PET-MAD-S 1.6 (machine-learned potential) gives Ga$_4$Al$_3$Zn (Cm, #8) an average volume per atom of 18.9 A^3/atom.